Calculated properties

AM05 predicts that IrNiGe (No. 129) has a computed band gap Eg of 0.00 eV. HSE predicts that Li2SrCaBi2 (P-3m1) (on the lattice of Li2SrCaSb2) has an average nearest-neighbor distance of 2.948 angstrom and a mean bond length between the Bi site and its 3 nearest neighbours of 2.762 angstrom.